DFT (r2SCAN) gives Cu2GeO3 (space group Pma2) a calculated band gap of 1.0 eV.
hybrid DFT (HSE06) gives CaMg4ZnN4 (space group P-31m) a calculated band gap of 2.7 eV.